DFT results

Q: What does r2SCAN+rVV10 give for CaPb3Te4 (Pm-3m)?
A: The static dielectric constant is 132.

Q: What does r2SCAN+rVV10 give for GeHfTe6Y2 (C2/m)?
A: The heat of formation is -1.1 eV per atom.